Relaxed structures from a DFT study of interstitial Au in Al7BN8 (Cm)

They can include metastable forms and reference structures, such as a clean host or a free molecule. Learned potentials proposed many of the starting structures, and made any amorphous part.

A periodic cell (Al42AuB6N48, charge +3), relaxed in r2SCAN with forces of up to 0.41 eV/Å left:
97
Lattice="9.7657 0 0.0055 4.8829 -9.1373 0.0027 -0.0177 0 -10.5579" pbc="T T T"
Al 4.874 -9.125 -10.532
N 8.018 -9.107 -10.522
Al 9.885 -9.109 -10.512
N 12.908 -6.107 -10.531
N 8.019 -3.064 -10.54
Al 9.919 -3.058 -10.522
Al 7.265 -4.658 -10.039
Al 2.634 -4.491 -9.859
N 10.512 -4.607 -9.657
N 5.436 -4.528 -9.683
Al 7.358 -1.56 -9.657
Al 2.489 -1.454 -9.668
N 5.492 -7.627 -9.593
Al 7.383 -7.611 -9.639
N 10.37 -7.566 -9.588
Al 12.242 -7.57 -9.613
N 5.493 -1.531 -9.604
N 10.364 -1.498 -9.606
N 7.546 -5.296 -8.35
N 3.038 -4.304 -8.015
Al 10.949 -4.715 -7.862
Al 4.927 -4.518 -7.877
Al 4.917 -1.456 -7.859
N 7.928 -7.826 -7.77
Al 9.815 -7.656 -7.836
Al 4.934 -7.596 -7.835
Au 8.59 -3.854 -7.767
Al 9.934 -1.446 -7.833
N 3.011 -1.288 -7.793
N 12.799 -7.534 -7.7
N 7.916 -1.654 -7.698
N 5.703 -9.095 -6.963
B 7.348 -9.133 -6.965
N 5.426 -6.054 -6.964
N 10.441 -3.046 -6.972
Al 2.589 -2.858 -6.958
N 5.549 -0.009 -6.958
Al 7.246 -6.332 -6.905
N 10.713 -6.251 -6.895
N 5.683 -2.964 -6.934
Al 7.368 -0.003 -6.888
B 12.163 -6.577 -6.67
B 7.124 -2.649 -6.656
N 7.857 -9.132 -5.39
N 12.74 -6.168 -5.331
N 7.98 -6.075 -5.269
N 7.813 -2.953 -5.311
Al 5 -9.117 -5.207
Al 9.748 -9.131 -5.236
N 12.888 -9.128 -5.186
Al 4.864 -6.095 -5.217
Al 9.849 -6.096 -5.203
N 3.102 -3.033 -5.234
Al 4.961 -3.027 -5.164
Al 9.766 -3.019 -5.202
N 10.362 -4.541 -4.362
N 5.502 -7.58 -4.332
Al 7.374 -7.594 -4.342
N 10.363 -7.637 -4.319
N 5.468 -4.586 -4.342
Al 7.336 -4.593 -4.342
Al 2.473 -4.538 -4.347
Al 2.482 -1.525 -4.334
N 5.485 -1.476 -4.313
N 10.374 -1.527 -4.328
Al 12.234 -7.682 -4.245
Al 7.352 -1.421 -4.236
Al 4.962 -7.625 -2.553
Al 4.957 -4.552 -2.555
Al 9.845 -4.568 -2.567
N 12.813 -7.753 -2.458
Al 9.832 -7.599 -2.544
N 7.924 -7.497 -2.55
N 7.931 -4.672 -2.546
N 3.044 -4.437 -2.524
N 3.034 -1.622 -2.53
Al 4.943 -1.508 -2.543
Al 9.854 -1.489 -2.536
N 7.939 -1.352 -2.456
B 7.366 -6.156 -1.781
B 2.469 -2.989 -1.753
N 5.555 -9.12 -1.679
Al 7.391 -9.12 -1.687
N 10.6 -9.123 -1.696
B 12.228 -9.122 -1.668
N 5.719 -6.091 -1.738
N 10.445 -6.08 -1.718
Al 12.274 -6.092 -1.702
N 5.573 -3.03 -1.722
Al 7.41 -3.014 -1.737
N 10.597 -3.031 -1.73
N 7.915 -6.174 -0.287
N 3.023 -2.944 -0.224
N 12.758 -9.13 -0.047
Al 5.005 -6.134 0.004
Al 9.809 -6.087 -0.002
Al 4.9 -2.975 -0.031

A periodic cell (Al42AuB6N48, charge +1), relaxed in r2SCAN with forces of up to 0.25 eV/Å left:
97
Lattice="9.7657 0 0.0055 4.8829 -9.1373 0.0027 -0.0177 0 -10.5579" pbc="T T T"
N 3.155 -0.013 -10.551
Al 9.89 -9.119 -10.532
Al 5.007 -6.13 -10.534
N 12.921 -6.099 -10.546
Al 4.905 -3.055 -10.544
N 8.047 -3.056 -10.549
Al 7.37 -4.707 -9.83
Al 7.37 -1.407 -9.828
Al 2.554 -4.594 -9.685
N 10.47 -4.602 -9.702
Al 2.553 -1.519 -9.685
N 10.469 -1.509 -9.703
N 5.512 -7.656 -9.616
Al 7.397 -7.684 -9.636
N 10.395 -7.592 -9.614
Al 12.279 -7.565 -9.633
N 5.507 -4.565 -9.619
N 5.506 -1.544 -9.618
N 8.155 -5.076 -8.159
N 8.155 -1.039 -8.157
Au 7.915 -3.056 -8.02
Al 10.002 -4.695 -7.926
Al 10.002 -1.417 -7.925
N 7.944 -7.87 -7.779
Al 4.962 -7.603 -7.847
Al 9.845 -7.645 -7.843
N 12.827 -7.383 -7.776
N 3.033 -4.667 -7.804
Al 4.93 -4.618 -7.839
Al 4.93 -1.495 -7.838
N 3.033 -1.447 -7.804
N 5.766 -9.105 -6.984
Al 12.279 -8.997 -6.992
Al 7.397 -6.254 -6.996
N 5.566 -6.09 -6.975
N 10.65 -6.141 -6.98
B 12.251 -6.104 -6.976
Al 2.487 -3.058 -6.969
N 10.386 -3.056 -7.016
B 2.486 -0.011 -6.981
N 5.565 -0.021 -6.975
N 5.548 -3.055 -6.785
B 6.924 -3.056 -6.335
N 12.763 -6.084 -5.381
N 2.997 -0.031 -5.388
Al 4.883 -6.101 -5.26
N 8.004 -6.102 -5.263
Al 9.885 -6.107 -5.257
Al 9.758 -3.056 -5.27
Al 0.119 -0.004 -5.263
Al 4.883 -0.012 -5.26
N 8.003 -0.012 -5.262
N 3.029 -3.056 -5.211
N 7.767 -3.056 -5.17
Al 4.84 -3.057 -5.05
N 5.502 -7.602 -4.363
Al 7.38 -7.62 -4.376
N 10.385 -7.647 -4.361
Al 12.262 -7.632 -4.374
N 10.341 -4.558 -4.359
N 10.339 -1.552 -4.359
Al 7.338 -4.698 -4.257
Al 2.452 -4.568 -4.343
N 5.468 -4.618 -4.3
Al 2.45 -1.545 -4.343
N 5.466 -1.494 -4.298
Al 7.336 -1.415 -4.256
N 12.811 -7.732 -2.556
Al 4.96 -7.635 -2.588
Al 9.844 -7.613 -2.586
N 7.93 -7.52 -2.559
Al 9.847 -4.6 -2.57
Al 9.846 -1.512 -2.57
N 7.934 -4.733 -2.488
Al 4.946 -4.586 -2.525
N 3.039 -4.451 -2.518
N 3.037 -1.665 -2.518
Al 4.945 -1.525 -2.523
N 7.934 -1.382 -2.488
N 10.607 -3.055 -1.763
N 10.601 -9.127 -1.725
B 12.249 -9.083 -1.733
B 7.367 -6.166 -1.737
N 5.718 -6.119 -1.727
N 10.446 -6.111 -1.726
Al 12.279 -6.105 -1.704
B 2.476 -3.057 -1.736
N 5.568 -3.055 -1.701
Al 7.406 -3.057 -1.726
N 0.679 0 -1.732
Al 2.513 -0.009 -1.71
N 12.779 -9.055 -0.226
N 7.896 -6.197 -0.231
N 3.044 -3.056 -0.149
Al 9.801 -6.109 -0.007
Al 9.972 -3.056 -0.004
Al 0.036 -0.002 -0.013

A periodic cell (Al42AuB6N48, charge -1), relaxed in r2SCAN with forces of up to 0.28 eV/Å left:
97
Lattice="9.7657 0 0.0055 4.8829 -9.1373 0.0027 -0.0177 0 -10.5579" pbc="T T T"
Al 9.913 -9.083 -10.517
Al 9.773 -6.124 -10.494
N 12.87 -6.006 -10.543
N 7.994 -3.051 -10.503
Al 9.865 -3.077 -10.525
Al 4.847 -3.014 -10.533
Al 7.189 -7.672 -9.919
N 5.267 -7.618 -9.882
Al 12.472 -7.653 -9.815
N 10.569 -7.575 -9.665
Al 7.327 -1.557 -9.65
Al 2.466 -1.465 -9.722
N 10.338 -1.509 -9.653
Al 2.466 -4.58 -9.594
N 10.35 -4.602 -9.58
N 5.482 -4.517 -9.629
Al 7.359 -4.537 -9.617
N 5.457 -1.516 -9.618
N 6.97 -8.248 -8.257
N 12.849 -7.843 -8.001
Al 5.104 -7.719 -7.958
Al 9.704 -1.692 -7.897
N 2.958 -1.476 -7.867
Al 10.929 -7.442 -7.814
Al 5.001 -4.556 -7.843
Al 9.789 -4.627 -7.813
N 7.87 -4.343 -7.765
N 7.854 -1.756 -7.816
Al 4.932 -1.464 -7.838
N 3.131 -4.587 -7.734
B 1.989 -0.293 -7.555
Au 8.691 -7.669 -7.221
N 5.527 -6.108 -7.007
N 10.393 -3.099 -6.986
N 5.673 -3.018 -6.997
B 7.303 -3.016 -7.014
N 0.588 -0.262 -6.96
N 10.926 -5.811 -6.86
Al 2.455 -2.996 -6.943
Al 7.519 -0.154 -6.948
N 5.654 -0.042 -6.931
Al 7.34 -5.84 -6.825
B 12.314 -5.529 -6.679
N 7.866 -2.995 -5.377
Al 4.966 -6.051 -5.252
Al 9.826 -6.141 -5.322
N 12.869 -5.95 -5.326
Al 9.759 -3.053 -5.257
Al 9.803 -9.077 -5.174
N 12.931 -9.104 -5.201
N 3.118 -2.997 -5.233
Al 4.999 -2.993 -5.24
Al 0.153 -0.027 -5.197
N 7.932 -5.96 -5.078
N 7.999 -9.088 -4.866
Al 12.314 -7.578 -4.355
N 5.494 -7.571 -4.345
N 10.468 -7.561 -4.314
N 10.366 -4.556 -4.339
Al 2.474 -4.463 -4.29
N 5.498 -4.52 -4.331
Al 7.36 -4.475 -4.26
N 10.394 -1.582 -4.319
Al 2.509 -1.534 -4.274
N 5.536 -1.491 -4.32
Al 7.388 -1.463 -4.344
Al 7.378 -7.513 -4.245
Al 4.968 -7.6 -2.564
Al 9.851 -7.565 -2.57
Al 9.831 -4.577 -2.564
Al 4.95 -4.513 -2.57
Al 4.952 -1.521 -2.566
Al 9.846 -1.54 -2.574
N 12.829 -7.702 -2.501
N 7.93 -4.633 -2.453
N 3.042 -4.423 -2.49
N 3.043 -1.726 -2.459
N 7.931 -1.404 -2.522
N 7.926 -7.388 -2.433
N 5.715 -6.036 -1.758
N 0.697 -0.013 -1.782
Al 2.541 -0.007 -1.795
N 10.588 -9.12 -1.744
N 10.416 -6.067 -1.673
Al 12.248 -6.061 -1.696
B 7.363 -6.047 -1.702
N 10.586 -3.056 -1.703
B 2.468 -3.039 -1.684
N 5.542 -3.019 -1.678
Al 7.379 -3.016 -1.664
B 7.338 -0.034 -1.743
N 7.866 -0.097 -0.235
N 7.866 -6.07 -0.091
N 2.97 -3.051 -0.091
Al 9.735 -0.064 -0.097
N 3.177 -0.006 -0.083
Al 4.966 -6.002 -0.042

A periodic cell (Al42AuB6N48, charge -3), relaxed in r2SCAN with forces of up to 0.28 eV/Å left:
97
Lattice="9.7657 0 0.0055 4.8829 -9.1373 0.0027 -0.0177 0 -10.5579" pbc="T T T"
Al 4.954 -6.098 -10.539
Al 9.736 -6.13 -10.497
N 12.838 -6.141 -10.464
Al 4.829 -3.066 -10.546
N 7.971 -3.07 -10.51
Al 9.847 -3.091 -10.468
Al 12.214 -7.78 -9.833
N 5.491 -7.657 -9.765
Al 7.328 -7.691 -9.802
N 10.32 -7.703 -9.702
Al 2.431 -1.507 -9.692
N 5.451 -4.564 -9.626
Al 7.334 -4.552 -9.609
N 5.466 -1.575 -9.638
Al 7.348 -1.566 -9.632
N 10.307 -1.503 -9.636
Al 2.479 -4.625 -9.519
N 10.364 -4.631 -9.547
N 13.063 -8.352 -8.275
N 7.674 -7.908 -7.963
Al 5.069 -7.754 -7.959
Al 9.535 -7.685 -7.93
Al 4.881 -1.558 -7.868
Al 9.725 -1.543 -7.864
N 2.985 -1.406 -7.88
Al 9.725 -4.67 -7.768
Al 5.049 -4.588 -7.812
N 7.798 -4.455 -7.756
N 7.837 -1.844 -7.78
N 3.184 -4.434 -7.664
Au 11.902 -6.936 -7.46
B 2.381 -0.058 -7.106
N 5.533 -6.189 -7.019
Al 7.499 -6.221 -7.013
N 5.683 -3.053 -6.974
B 7.3 -3.109 -6.995
N 10.343 -3.003 -6.994
Al 7.317 -0.256 -6.996
N 0.777 -0.095 -7.02
N 5.457 -0.05 -7.005
Al 2.416 -2.876 -6.916
N 10.925 -5.412 -6.539
B 12.364 -5.244 -6.438
N 7.81 -9.124 -5.626
N 7.863 -3.055 -5.369
N 12.876 -9.122 -5.28
Al 0.13 -0.004 -5.269
Al 9.675 -9.115 -5.245
Al 5.02 -6.079 -5.234
N 7.949 -6.129 -5.186
Al 9.821 -6.032 -5.187
Al 4.969 -3.032 -5.237
Al 9.757 -3.018 -5.246
N 3.083 -2.944 -5.175
N 3.158 -5.871 -5.132
N 10.404 -7.585 -4.383
Al 12.282 -7.586 -4.366
N 5.495 -1.496 -4.375
Al 7.363 -1.499 -4.364
Al 7.426 -7.743 -4.27
N 5.507 -7.613 -4.344
Al 7.388 -4.591 -4.323
N 5.528 -4.545 -4.322
N 10.381 -1.526 -4.335
Al 2.539 -1.35 -4.255
N 10.314 -4.48 -4.21
Al 2.438 -4.384 -4.176
Al 9.744 -7.656 -2.605
Al 4.969 -7.626 -2.576
Al 4.935 -4.536 -2.558
Al 4.831 -1.494 -2.622
Al 9.861 -1.548 -2.566
N 7.925 -1.429 -2.559
N 12.807 -7.743 -2.526
N 7.879 -4.641 -2.467
Al 9.773 -4.597 -2.471
N 7.859 -7.284 -2.404
N 3.023 -4.481 -2.402
N 2.958 -1.88 -2.387
Al 2.553 -0.019 -1.926
B 7.335 -0.073 -1.782
N 0.673 -0.016 -1.755
N 5.709 -0.029 -1.774
N 5.653 -6.054 -1.72
N 10.395 -6.139 -1.679
Al 12.234 -6.129 -1.669
B 7.326 -6.023 -1.684
N 5.503 -3.006 -1.706
Al 7.343 -3.014 -1.686
B 2.437 -3.126 -1.623
N 10.54 -3.092 -1.643
N 7.854 -0.113 -0.291
N 7.859 -6.057 -0.074
N 3.105 -0.061 -0.101
Al 9.746 -0.03 -0.055
N 2.955 -3.112 -0.025
Al 4.961 -0.077 -0.049

A periodic cell (Al42AuB6N48, charge -2, atomic moments summing to 0.4 μB), relaxed in r2SCAN with forces of up to 0.22 eV/Å left:
97
Lattice="9.7657 0 0.0055 4.8829 -9.1373 0.0027 -0.0177 0 -10.5579" pbc="T T T"
Al 4.966 -6.105 -10.538
Al 9.742 -6.126 -10.49
N 12.85 -6.138 -10.472
Al 4.833 -3.07 -10.543
N 7.983 -3.075 -10.518
Al 9.858 -3.083 -10.469
Al 12.217 -7.776 -9.836
N 5.5 -7.658 -9.753
Al 7.332 -7.693 -9.765
N 10.324 -7.701 -9.706
Al 2.428 -1.504 -9.66
N 5.457 -4.567 -9.632
Al 7.339 -4.557 -9.623
N 10.371 -4.625 -9.554
N 5.464 -1.579 -9.639
Al 7.348 -1.575 -9.636
N 10.307 -1.498 -9.627
Al 2.485 -4.621 -9.533
N 13.074 -8.357 -8.281
N 7.68 -7.916 -7.919
Al 5.072 -7.753 -7.949
Al 9.542 -7.674 -7.935
Al 4.884 -1.56 -7.868
Al 9.723 -1.54 -7.856
Al 9.724 -4.668 -7.778
Al 5.052 -4.588 -7.819
N 7.796 -4.45 -7.766
N 7.836 -1.844 -7.783
N 2.986 -1.4 -7.844
N 3.185 -4.437 -7.676
Au 11.913 -6.936 -7.467
B 2.378 -0.061 -7.071
N 5.533 -6.185 -7.017
Al 7.495 -6.205 -7.022
N 5.68 -3.051 -6.974
B 7.294 -3.106 -7.003
N 10.338 -3.005 -6.994
Al 7.32 -0.256 -7.006
N 0.785 -0.094 -6.996
N 5.46 -0.045 -7.018
Al 2.407 -2.895 -6.925
N 10.923 -5.417 -6.55
B 12.362 -5.247 -6.449
N 7.829 -9.124 -5.529
N 7.853 -3.05 -5.37
Al 9.709 -9.113 -5.275
N 12.863 -9.122 -5.282
Al 9.744 -3.024 -5.251
Al 0.108 -0.003 -5.263
Al 5.006 -6.073 -5.24
N 7.95 -6.11 -5.2
Al 9.822 -6.03 -5.194
N 3.076 -2.967 -5.186
Al 4.965 -3.034 -5.24
N 3.149 -5.88 -5.137
N 10.388 -7.591 -4.378
Al 12.274 -7.584 -4.373
N 5.475 -1.488 -4.369
Al 7.352 -1.498 -4.371
Al 7.392 -7.672 -4.311
N 5.497 -7.609 -4.344
Al 7.385 -4.581 -4.329
N 5.525 -4.544 -4.323
N 10.368 -1.529 -4.333
Al 2.5 -1.42 -4.29
N 10.313 -4.483 -4.214
Al 2.434 -4.402 -4.184
Al 4.946 -7.631 -2.579
Al 9.796 -7.622 -2.587
Al 4.943 -4.55 -2.56
Al 4.88 -1.531 -2.604
Al 9.834 -1.541 -2.567
N 7.907 -1.434 -2.563
N 12.791 -7.737 -2.531
N 7.885 -4.675 -2.472
Al 9.782 -4.584 -2.473
N 7.889 -7.368 -2.447
N 3.028 -4.448 -2.409
N 2.987 -1.797 -2.429
B 7.327 -0.077 -1.781
Al 2.513 -0.019 -1.832
N 5.688 -0.03 -1.781
N 5.667 -6.079 -1.729
B 7.331 -6.061 -1.696
N 10.406 -6.118 -1.673
Al 12.243 -6.107 -1.667
N 10.553 -3.065 -1.655
N 5.514 -3.028 -1.702
Al 7.353 -3.036 -1.686
N 0.655 -0.015 -1.748
B 2.442 -3.09 -1.635
N 7.844 -0.114 -0.295
N 7.863 -6.08 -0.091
N 3.104 -0.06 -0.063
N 2.957 -3.089 -0.039
Al 4.963 -0.079 -0.04
Al 9.736 -0.026 -0.038

A periodic cell (Al42AuB6N48, atomic moments summing to 0.7 μB), relaxed in r2SCAN with forces of up to 0.26 eV/Å left:
97
Lattice="9.7657 0 0.0055 4.8829 -9.1373 0.0027 -0.0177 0 -10.5579" pbc="T T T"
Al 9.907 -9.117 -10.526
Al 5.022 -6.134 -10.527
Al 9.772 -6.102 -10.548
N 12.932 -6.111 -10.541
Al 4.923 -3.058 -10.54
Al 0 -0.017 -10.545
N 3.169 -0.005 -10.547
Al 7.389 -4.685 -9.811
Al 7.39 -1.423 -9.814
Al 2.57 -4.597 -9.685
N 10.496 -4.597 -9.718
Al 2.576 -1.521 -9.686
N 10.505 -1.522 -9.721
N 5.518 -7.661 -9.612
Al 7.405 -7.672 -9.628
N 10.402 -7.59 -9.61
Al 12.291 -7.585 -9.623
N 5.513 -4.567 -9.611
N 5.513 -1.546 -9.612
N 8.27 -0.871 -8.275
N 8.237 -5.183 -8.237
Au 7.926 -3.044 -7.963
Al 10.011 -4.695 -7.942
Al 10.021 -1.41 -7.946
N 7.95 -7.892 -7.768
Al 4.954 -7.624 -7.845
Al 9.847 -7.636 -7.841
N 12.824 -7.35 -7.76
N 3.034 -4.659 -7.803
Al 4.935 -4.608 -7.823
N 3.039 -1.452 -7.801
Al 4.942 -1.514 -7.823
N 5.783 -9.112 -6.972
Al 12.301 -9.002 -7.023
Al 7.411 -6.252 -7.02
N 5.575 -6.096 -6.98
N 10.656 -6.134 -6.972
B 12.251 -6.09 -6.972
Al 2.489 -3.056 -6.959
N 10.384 -3.054 -7.012
B 2.493 -0.02 -6.977
N 5.58 -0.024 -6.98
N 5.462 -3.065 -6.751
B 6.873 -3.013 -6.341
N 12.763 -6.075 -5.376
N 3.001 -0.037 -5.381
Al 4.882 -6.102 -5.263
N 7.994 -6.101 -5.271
Al 9.875 -6.103 -5.261
Al 9.721 -3.054 -5.269
Al 0.113 -0.009 -5.267
Al 4.885 -0.015 -5.264
N 7.998 -0.014 -5.275
N 3.003 -3.057 -5.19
N 7.726 -3.06 -5.132
Al 4.815 -3.063 -5.03
N 5.5 -7.607 -4.362
Al 7.378 -7.622 -4.384
N 10.382 -7.643 -4.364
Al 12.261 -7.629 -4.386
N 10.326 -4.559 -4.356
N 10.33 -1.551 -4.354
Al 7.323 -4.693 -4.263
Al 2.436 -4.569 -4.334
N 5.451 -4.628 -4.288
Al 2.438 -1.544 -4.334
N 5.454 -1.491 -4.292
Al 7.328 -1.422 -4.263
N 12.804 -7.729 -2.567
Al 4.953 -7.639 -2.585
Al 9.836 -7.614 -2.586
N 7.923 -7.524 -2.565
Al 9.835 -4.602 -2.566
Al 9.837 -1.511 -2.564
N 7.924 -4.743 -2.494
Al 4.936 -4.593 -2.519
N 3.03 -4.454 -2.51
N 3.029 -1.663 -2.51
Al 4.936 -1.523 -2.521
N 7.926 -1.375 -2.497
N 10.606 -3.057 -1.764
N 10.592 -9.127 -1.73
B 12.244 -9.089 -1.743
B 7.363 -6.163 -1.74
N 5.711 -6.123 -1.728
N 10.439 -6.114 -1.721
Al 12.274 -6.112 -1.695
B 2.475 -3.059 -1.729
N 5.565 -3.057 -1.708
Al 7.403 -3.058 -1.742
N 0.671 0 -1.72
Al 2.507 -0.006 -1.698
N 12.763 -9.063 -0.255
N 7.885 -6.188 -0.246
N 3.067 -3.06 -0.151
N 8.066 -3.055 -0.02
Al 9.97 -3.058 -0.004

A periodic cell (Al42AuB6N48, charge +2, atomic moments summing to 0.8 μB), relaxed in r2SCAN with forces of up to 0.24 eV/Å left:
97
Lattice="9.7657 0 0.0055 4.8829 -9.1373 0.0027 -0.0177 0 -10.5579" pbc="T T T"
Al 9.894 -9.118 -10.536
Al 5.011 -6.131 -10.539
Al 4.904 -3.055 -10.543
N 8.043 -3.055 -10.494
Al 7.368 -4.73 -9.823
Al 7.369 -1.384 -9.822
Al 2.552 -4.595 -9.701
N 10.468 -4.609 -9.712
Al 2.554 -1.519 -9.7
N 10.47 -1.503 -9.711
N 5.515 -7.656 -9.617
Al 7.398 -7.693 -9.64
N 10.398 -7.593 -9.614
Al 12.281 -7.557 -9.638
N 5.511 -4.564 -9.614
N 5.512 -1.547 -9.613
N 8.159 -5.072 -8.149
N 8.161 -1.04 -8.146
Au 7.979 -3.055 -7.98
Al 4.964 -7.594 -7.85
Al 10.018 -4.742 -7.945
Al 10.02 -1.369 -7.945
N 7.947 -7.866 -7.781
Al 9.846 -7.654 -7.846
N 12.83 -7.385 -7.78
N 3.015 -4.668 -7.811
Al 4.914 -4.634 -7.85
Al 4.915 -1.478 -7.849
N 3.017 -1.447 -7.81
N 5.768 -9.089 -6.977
B 7.367 -9.136 -6.97
Al 12.275 -8.993 -6.982
Al 7.393 -6.258 -6.986
N 10.651 -6.157 -6.975
N 5.565 -6.084 -6.974
B 12.248 -6.115 -6.968
Al 2.471 -3.056 -6.996
N 10.313 -3.058 -7.04
N 5.564 -0.027 -6.974
N 5.579 -3.054 -6.816
B 6.903 -3.056 -6.287
N 12.762 -6.085 -5.385
N 2.997 -0.029 -5.391
Al 5 -9.134 -5.255
Al 4.881 -6.103 -5.259
N 8.003 -6.1 -5.257
Al 9.883 -6.114 -5.253
Al 4.881 -0.01 -5.258
N 8.002 -0.013 -5.257
N 3.014 -3.056 -5.238
N 7.768 -3.056 -5.166
Al 9.753 -3.056 -5.249
Al 4.826 -3.056 -5.047
N 5.503 -7.598 -4.362
Al 7.379 -7.62 -4.372
N 10.386 -7.65 -4.36
Al 12.261 -7.63 -4.37
N 10.339 -4.559 -4.364
N 10.338 -1.552 -4.364
Al 2.449 -4.572 -4.349
N 5.466 -4.611 -4.306
Al 2.448 -1.541 -4.349
N 5.466 -1.501 -4.304
Al 7.333 -4.712 -4.241
Al 7.333 -1.401 -4.24
N 12.813 -7.736 -2.555
Al 4.961 -7.635 -2.589
Al 9.845 -7.615 -2.586
N 7.931 -7.517 -2.558
Al 9.852 -4.599 -2.569
Al 9.852 -1.513 -2.568
N 7.938 -4.722 -2.473
Al 4.944 -4.584 -2.523
N 3.038 -4.447 -2.528
N 3.037 -1.668 -2.528
Al 4.943 -1.527 -2.522
N 7.939 -1.392 -2.472
N 10.607 -3.055 -1.764
N 10.605 -9.13 -1.727
B 12.248 -9.074 -1.73
B 7.365 -6.177 -1.734
N 5.722 -6.118 -1.731
N 10.451 -6.111 -1.734
Al 12.283 -6.106 -1.71
B 2.478 -3.058 -1.744
N 5.569 -3.055 -1.697
Al 7.401 -3.057 -1.71
N 0.685 0.001 -1.738
Al 2.517 -0.009 -1.715
N 12.782 -9.047 -0.226
N 7.899 -6.205 -0.229
N 3.045 -3.057 -0.154
Al 4.922 -9.132 -0.022
Al 9.804 -6.118 -0.02
N 12.944 -6.097 0.007
Al 9.986 -3.056 -0.003
N 3.178 -0.016 0.002

A periodic cell (Al42AuB6N48, charge -5), relaxed in r2SCAN with forces of up to 0.19 eV/Å left:
97
Lattice="9.7657 0 0.0055 4.8829 -9.1373 0.0027 -0.0177 0 -10.5579" pbc="T T T"
Al 4.861 -2.975 -10.553
Al 5.016 -6.012 -10.542
N 8.016 -2.994 -10.536
Al 9.89 -2.989 -10.519
N 10.354 -7.543 -9.67
Al 12.224 -7.532 -9.742
Al 2.518 -4.537 -9.689
N 5.581 -1.479 -9.691
Al 7.434 -1.492 -9.657
N 5.462 -7.56 -9.644
Al 7.394 -7.628 -9.592
N 5.502 -4.465 -9.611
Al 7.4 -4.478 -9.58
N 10.403 -4.541 -9.636
Al 2.539 -1.353 -9.62
N 10.361 -1.443 -9.613
N 7.461 -9.046 -8.322
N 3.463 -2.073 -7.984
Al 4.711 -7.452 -7.933
N 12.645 -7.433 -7.903
N 3.067 -4.764 -7.857
Al 9.859 -4.468 -7.851
N 8.048 -4.051 -7.864
Al 5.277 -1.572 -7.879
Al 9.901 -7.434 -7.848
Al 4.997 -4.555 -7.822
N 7.845 -1.507 -7.772
Al 9.767 -1.449 -7.839
Au 7.724 -6.221 -7.384
B 3.083 -0.818 -7.396
B 12.246 -6.03 -7.057
N 10.387 -9.051 -6.996
N 5.457 -6.099 -6.974
N 10.673 -5.952 -6.988
B 7.41 -2.992 -6.966
N 10.511 -2.932 -6.983
N 5.152 -8.972 -6.949
Al 12.264 -9.002 -6.916
Al 2.57 -3.248 -6.906
N 5.827 -3.069 -6.94
Al 6.863 -8.28 -6.773
N 3.019 -0.448 -5.958
N 12.773 -6.08 -5.584
N 7.95 -2.973 -5.356
Al 9.657 -9.073 -5.213
Al 4.881 -6.064 -5.214
Al 9.928 -6.033 -5.236
N 3.155 -3.105 -5.171
Al 5.017 -3.034 -5.234
Al 9.854 -2.991 -5.243
Al 14.602 -9.099 -5.14
N 12.776 -9.045 -5.135
N 8.095 -6.102 -5.072
N 5.607 -7.6 -4.391
N 10.434 -7.567 -4.353
Al 7.433 -4.572 -4.357
N 5.476 -1.475 -4.359
N 5.567 -4.543 -4.346
N 10.452 -4.491 -4.334
N 10.406 -1.473 -4.338
Al 2.568 -1.433 -4.345
Al 7.344 -1.446 -4.319
Al 12.318 -7.437 -4.249
Al 2.603 -4.659 -4.245
Al 7.506 -7.553 -4.085
Al 9.852 -7.564 -2.581
Al 4.893 -7.487 -2.611
Al 4.895 -4.563 -2.594
Al 9.885 -4.519 -2.564
Al 4.899 -1.494 -2.581
Al 9.862 -1.451 -2.556
N 7.973 -4.577 -2.505
N 3.01 -1.677 -2.466
N 7.938 -1.399 -2.503
N 12.778 -7.894 -2.403
N 3.012 -4.24 -2.387
N 7.958 -7.248 -2.328
Al 7.427 -9.052 -1.866
Al 12.362 -6.05 -1.868
N 5.558 -9.037 -1.755
N 10.6 -9.13 -1.738
N 5.75 -6.007 -1.701
N 10.481 -6.044 -1.715
B 2.5 -2.96 -1.675
N 5.536 -3.013 -1.722
Al 7.38 -3.009 -1.694
N 10.567 -2.972 -1.7
B 7.359 -0.015 -1.713
B 7.397 -5.99 -1.633
N 8.057 -9.07 -0.155
N 12.795 -9.111 -0.098
N 7.88 -5.972 -0.106
N 2.985 -2.953 -0.099
Al 4.931 -9.068 -0.022
Al 9.886 -9.093 -0.012
Al 9.767 -6.027 -0.011
N 12.92 -6.035 -0.039
